Calculated properties

Task: estimate the r2SCAN ΔSCF on r2SCAN+rVV10 geometries result for a C atom (in CH3; bonded to 3 H, and to Ti of the surface; one of 2 alike) of the adsorbed product of the step AlMe2* → AlMe* + Me* (earlier: AlMe3 monomer dissociates at its bond to Me) on clean anatase TiO2(101) (adsorbed at an areal density of 0.86/nm²) (remark: not checked against measurements; the product may have lower forms).
Answer: ΔEB(C 1s) relative to gaseous Me3Al (reference C bound to 3 H and Al) -1.52 eV, initial-state C 1s CLS (ref.: C bonded to 3 H and Al in gas-phase TMA, AlMe3) 0.36 eV and final-state (screening) contribution to the C 1s core-level shift relative to C bonded to 3 H and Al in gaseous AlMe3 -1.88 eV

Task: estimate the HSE06 ΔSCF on r2SCAN+rVV10 geometries result for a C atom (bonded to H, N and C; one of 2 alike) of intact adsorbed pyridine on bare (010) β-Ga2O3 (adsorbed at an areal density of 0.73/nm²) (remark: not checked against measurements; the surface is metastable, as it has a lower form).
Answer: shift in C 1s binding energy from C bonded to H, N and C in gaseous pyridine 0.87 eV

Task: estimate the HSE06 ΔSCF on r2SCAN+rVV10 geometries result for a C atom (in C3H8HfN; bonded to 3 H and N) of the adsorbed product of the step O-H* + (O)2Hf(NEtMe)2* → (O)3Hf(NEtMe)* + HNEtMe (earlier: Hf(NEtMe)4 binds at O-H and loses NEtMe as HNEtMe, then the grafted group loses NEtMe as HNEtMe to another O-H) on amorphous SiO2 bearing 4.1 OH groups per square nanometer (adsorbed at an areal density of 0.69/nm²) (remark: not checked against measurements; one small patch, and a learned potential made the glass; the surface is metastable, as it has a lower form; the product may have lower forms).
Answer: core-level C 1s binding-energy shift relative to C bonded to 3 H and N in gaseous Hf(NEtMe)4, a mean over 4 such atoms 0.54 eV

Task: estimate the r2SCAN ΔSCF on r2SCAN+rVV10 geometries result for a C atom (in C9H17N2Zr; bonded to H, 2 C and Zr; one of 5 alike) of the adsorbed product of the step O-H* + ZrCp(NMe2)3 → O-Zr(C5H5)(NMe2)2* + HNMe2 on hydroxylated (-111) surface of monoclinic HfO2 (2.3 terminal OH/nm², 2.3 bridging OH/nm², 2.3 H2O/nm²) (adsorbed at an areal density of 0.76/nm²) (remark: not checked against measurements; the product may have lower forms).
Answer: C 1s ΔBE relative to C bonded to H, 2 C and Zr in gaseous CpZr(NMe2)3 -0.50 eV, initial-state part of the C 1s shift (relative to C bonded to H, 2 C and Zr in gaseous ZrCp(NMe2)3) 0.30 eV and final-state (screening) part of the C 1s shift (relative to C bonded to H, 2 C and Zr in gaseous ZrCp(NMe2)3) -0.80 eV

Q: What does r2SCAN ΔSCF on r2SCAN+rVV10 geometries give for a C atom (in C2H6N; bonded to 3 H and N; one of 2 alike) of the adsorbed product of the step Hf(NMe2)4 → Hf(NMe2)3* + NMe2* on pristine Al(111) (adsorbed at an areal density of 0.91/nm²) (remark: not checked against measurements; the product may have lower forms)?
A: The core-level C 1s binding-energy shift (relative to C bonded to 3 H and N in gaseous Hf(NMe2)4, a mean over 8 such atoms, after adding the adsorbate-free surface's work function) is -1.22 eV, the initial-state part of the C 1s shift (relative to C bonded to 3 H and N in gaseous Hf(NMe2)4, a mean over 8 such atoms, after adding the adsorbate-free surface's work function) is 0.62 eV and the final-state (screening) part of the C 1s shift (relative to C bonded to 3 H and N in gaseous Hf(NMe2)4, a mean over 8 such atoms, after adding the adsorbate-free surface's work function) is -1.84 eV.

Task: estimate the PBEsol ΔSCF on r2SCAN+rVV10 geometries result for a C atom (in C6H6N; bonded to H and 2 C, and to Y of the surface; one of 2 alike) of the adsorbed product of the step OH* + aniline → NHPh* + H2O on (111) facet of Y2O3 in the bixbyite structure, hydroxylated to 3.1 bridging OH per nm² (adsorbed at an areal density of 0.52/nm²) (remark: not checked against measurements; the product may have lower forms).
Answer: core-level C 1s binding-energy shift (relative to C bonded to H and 2 C in gaseous aniline, C-C 1.39 to 1.40 Å) -1.57 eV

Q: What does HSE06 ΔSCF on r2SCAN+rVV10 geometries give for a C atom (in C5HF6O2; bonded to O and 2 C; one of 2 alike) of reacted hexafluoroacetylacetone (enol) (split into C5HF6O2 (on In and Zn) and H (on O)) on bare a-InGaZnO4 surface (adsorbed at an areal density of 0.86/nm²) (remark: not checked against measurements; one small patch, and a learned potential made the glass; other products may be lower; less sure, as electrons probably drifted into a level that the hole pulls down)?
A: The core-level C 1s binding-energy shift (relative to C bonded to O and 2 C in gaseous Hhfac, a mean over 2 such atoms) is -0.72 eV.

Task: estimate the HSE06 ΔSCF on r2SCAN+rVV10 geometries result for a C atom (bonded to H, O and C, and to N of the surface) of intact adsorbed butanal on non-crystalline Si2N2O with 1.7 NH2, 3.4 OH and 3.4 NH terminations per nm² (adsorbed at an areal density of 0.85/nm²) (remark: not checked against measurements; one small patch, and a learned potential made the glass; the surface is metastable, as it has a lower form).
Answer: core-level C 1s binding-energy shift (relative to C bonded to H, O and C in gaseous butanal) -1.22 eV